Within GGA-PBE, orthorhombic GeSi₅ (Pmma, no. 51) is found to have a hole effective mass mh* harmonically averaged over directions of 0.195 m0. orthorhombic Br₂O₁₁Te₆ (Cmcm, no. 63) (under +3% shear between [001] and [010]) was studied in GGA-PBE, where its hole effective mass mh* harmonically averaged over directions equals 1.246 m0, its strain-induced change in total energy equals 0.775 meV/atom and its shear stress equals 0.470 GPa. monoclinic GeMgO₂ (Cm, no. 8) was studied in DFT-LDA, where its hole effective mass mh* harmonically averaged over directions equals 1.752 m0. monoclinic InN₈Sc₇ (P2/m, no. 10) (under uniaxial strain of -3.6% in the [001] direction, other dimensions fixed) was studied in GGA-PBE (remark: doubtful: the gap is so narrow that the bands may be inverted), where its hole effective mass mh* harmonically averaged over directions equals 0.393 m0. Cd5HgS6 (P3m1) (+2.25% shear strain between [0001] and [11-20]) was studied in GGA-PBEsol, where its hole effective mass mh* harmonically averaged over directions equals 0.268 m0, its strain-induced change in total energy equals 0.573 meV/atom and its shear stress equals 0.330 GPa. monoclinic InN₂Sc (Cm, no. 8) (uniaxial strain ∥ [100]: -2.4%) was studied in GGA-PBE, where its hole effective mass mh* harmonically averaged over directions equals 0.915 m0. tetragonal HfO₆Pb₂Ti (P4mm, no. 99) (biaxial ε∥ = +0.8%, (110) plane) was studied in GGA-PBEsol, where its hole effective mass mh* harmonically averaged over directions equals 0.518 m0, its strain-induced change in total energy equals 0.998 meV/atom and its average in-plane stress (tensile positive) equals 1.747 GPa. Within PBE+D3(BJ), Sn4S5Se3 (P3m1) (-1.5% biaxial strain in the (0001) plane) (remark: doubtful: the gap is so narrow that the bands may be inverted) is found to have a hole effective mass mh* harmonically averaged over directions of 0.552 m0. trigonal N₂PbSi (P3m1, no. 156) (biaxial ε∥ = -1%, (0001) plane) was studied in r2SCAN+rVV10, where its hole effective mass mh* harmonically averaged over directions equals 0.436 m0, its strain-induced change in total energy equals 3.571 meV/atom and its average in-plane stress (tensile positive) equals -3.861 GPa. trigonal GaN₂Y (P-3m1, no. 164) was studied in GGA-PBE, where its hole effective mass mh* harmonically averaged over directions equals 0.442 m0. Within rev-vdW-DF2, trigonal AlN₃ScY (P3m1, no. 156) is found to have a hole effective mass mh* harmonically averaged over directions of 1.969 m0. Within GGA-PBE, orthorhombic GeHfO₈Si₂ (Pmmm, no. 47) (uniaxial strain ∥ [100]: +3.6%) is found to have a hole effective mass mh* harmonically averaged over directions of 1.669 m0, a strain-induced change in total energy of 13.99 meV/atom and a uniaxial stress (tension positive) of 12.54 GPa. Within r2SCAN+D3(BJ), rhombohedral Al₆GaN₇ (R3m, no. 160) (biaxial ε∥ = -3%, (0001) plane) is found to have a hole effective mass mh* harmonically averaged over directions of 0.707 m0. Within r²SCAN, orthorhombic Hf₃O₈Zr (C222, no. 21) (remark: doubtful) is found to have a hole effective mass mh* harmonically averaged over directions of 1.901 m0. monoclinic silica (C2, no. 5) (biaxial ε∥ = +1.5%, (001) plane) was studied in GLLB-SC (remark: doubtful), where its hole effective mass mh* harmonically averaged over directions equals 5.675 m0. Within rSCAN, LiInO2 (I41/amd) (at 20 GPa) (remark: doubtful) is found to have a hole effective mass mh* harmonically averaged over directions of 0.728 m0. Within DFT-LDA, orthorhombic C₅Si₄Sn (Imm2, no. 44) (biaxial ε∥ = -0.5%, (001) plane) is found to have a hole effective mass mh* harmonically averaged over directions of 0.587 m0. trigonal CdMgO₄Zn₂ (P3m1, no. 156) (under uniaxial strain of +2.25% in the [11-20] direction, other dimensions fixed) was studied in GGA-PBEsol, where its hole effective mass mh* harmonically averaged over directions equals 0.458 m0, its strain-induced change in total energy equals 3.175 meV/atom and its uniaxial stress (tension positive) equals 3.623 GPa. Within WC, Zn5SSe4 (I-4m2) is found to have a hole effective mass mh* harmonically averaged over directions of 0.251 m0. Sn3GeO8 (P2) (+2% uniaxial strain along [010], other dimensions held) was studied in rSCAN (remark: doubtful), where its hole effective mass mh* harmonically averaged over directions equals 2.616 m0. Within DFT-LDA, tetragonal O₆Pb₂SnZr (P4/mmm, no. 123) (pressurized to 16 GPa) is found to have a hole effective mass mh* harmonically averaged over directions of 0.426 m0. In experiments on SiC (F-43m), the hole mass is 0.45 m_e (3C). Within GGA-PBE, β-silicon carbide is found to have a hole effective mass mh* harmonically averaged over directions of 0.487 m0. rhombohedral CdF₆Sn (R-3, no. 148) was studied in r²SCAN (remark: doubtful), where its hole effective mass mh* harmonically averaged over directions equals 2.550 m0. rhombohedral BiSb₃Se₄Te₂ (R3m, no. 160) was studied in DFT-LDA (remark: doubtful: the gap is so narrow that the bands may be inverted), where its hole effective mass mh* harmonically averaged over directions equals 0.126 m0. Within DFT-LDA, orthorhombic MgO₃Zn₂ (Cmc2₁, no. 36) (biaxial ε∥ = +3%, (001) plane) is found to have a hole effective mass mh* harmonically averaged over directions of 0.766 m0. rhombohedral SeTeZn₂ (R3m, no. 160) was studied in GGA-PBEsol, where its hole effective mass mh* harmonically averaged over directions equals 0.180 m0, its shear modulus (VRH average) equals 25.90 GPa, its VRH-averaged elastic modulus E equals 67.35 GPa, its C11 equals 96.14 GPa and its C12 equals 38.00 GPa. tetragonal AlIn₂Sb₃ (I-4m2, no. 119) was studied in DFT-LDA (remark: doubtful: the gap is so narrow that the bands may be inverted), where its hole effective mass mh* harmonically averaged over directions equals 0.048 m0. Within GGA-PBEsol, monoclinic Al₄O₈Sn (C2/m, no. 12) is found to have a hole effective mass mh* harmonically averaged over directions of 4.361 m0, a shear modulus (VRH average) of 87.30 GPa, a VRH-averaged elastic modulus E of 223.2 GPa, a Poisson's ratio (Hill) of 0.278 and a polycrystalline longitudinal sound velocity of 8.162 km/s. trigonal Cd₂HgTe₆Zn₃ (P3m1, no. 156) was studied in PBE+D3(BJ), where its hole effective mass mh* harmonically averaged over directions equals 0.155 m0. cubic SrSnO3 (Pm-3m) (+2% uniaxial strain along [111]) was studied in GGA-PBE (remark: doubtful), where its hole effective mass mh* harmonically averaged over directions equals 1.051 m0. Within r²SCAN, trigonal GaN₃Sc₂ (P-3m1, no. 164) (biaxial ε∥ = +2.4%, (0001) plane) is found to have a hole effective mass mh* harmonically averaged over directions of 0.638 m0, a strain-induced change in total energy of 19.14 meV/atom and an average in-plane stress (tensile positive) of 11.46 GPa. sillimanite (Al2SiO5) (Pnma) was studied in GGA-PBEsol, where its hole effective mass mh* harmonically averaged over directions equals 2.411 m0.